DFT results

CdEuO2 [P6_322] by PBE+U → net magnetization 1.75 Bohr magnetons per atom
VSeTe [P-6m2], on the lattice of MoSeTe by DFT (PBE) → net magnetization 0.31 Bohr magnetons per atom
RuHfSn2O6 [Fm-3m] by DFT (PBE) → net magnetization 0.20 Bohr magnetons per atom
Co2Pd [P-3m1] by DFT (PBEsol) → net magnetization 1.27 Bohr magnetons per atom
CuAu-I-type PdMn by DFT-LDA (remark: not the ground state) → net magnetization 2.17 Bohr magnetons per atom
AlCo [Pm-3m], lattice fixed to that of RuAl by DFT (PBEsol) → net magnetization 0.00 Bohr magnetons per atom
NbFeO2Se2 [P2/m], in the ferromagnetic phase by rev-vdW-DF2 → net magnetization 0.51 Bohr magnetons per atom
WCo3 [Pm-3m] by DFT (PBE) → net magnetization 0.13 Bohr magnetons per atom
AlNiCo2 [Pmmm] by WC → net magnetization 0.65 Bohr magnetons per atom
FeNi3 [R-3m], (11-20) biaxial strain, ε = +1% by DFT-LDA → net magnetization 1.02 Bohr magnetons per atom [expt.: unstrained FeNi3 (Cu3Au type, Pm-3m): saturation moment per atom 1.2 μB (0 K, ordered state)]
Ni4PtFe [P3m1], (0001) biaxial strain, ε = +0.5% by DFT (PBEsol) → net magnetization 0.89 Bohr magnetons per atom
Pd3Fe [P4/mmm] by vdW-DF2 (remark: not the ground state) → net magnetization 0.97 Bohr magnetons per atom [expt.: Pd3Fe (Cu3Au type, Pm-3m): saturation moment per atom 1.1 μB (atomically ordered, low temperature)]
Pb2CoCa7O12 [C2] by PBE+U → net magnetization 0.14 Bohr magnetons per atom
FeRu [R-3m] by AM05 (remark: not the ground state) → net magnetization 0.73 Bohr magnetons per atom
CoRu2 [P6_3/mmc] by DFT (r2SCAN) (remark: doubtful) → net magnetization 0.51 Bohr magnetons per atom
BiTb2O2 [I4/mmm], (100) biaxial strain, ε = -3% by WC → net magnetization 2.39 Bohr magnetons per atom